DFT results

PBEsol predicts that NbSiCSn (Cm) has a ⟨d_NN⟩ (Nb site, 4-fold coordination) of 2.654 Å.
PBE gives Cu2Nb2O7 (C2) a ⟨d_NN⟩ (Nb site, 4-fold coordination) of 1.862 Å.